First-principles data

| Compound | Symmetry | System | Functional | Remark | CBM effective mass [m_0] |
|---|---|---|---|---|---|
| BiF3 | Pnma | - | GGA-PBE | doubtful | 2.29 |
| Ga$_2$ScPO$_7$ | Cm | +1.5% strain along [010], no Poisson relaxation | LDA | - | 0.46 |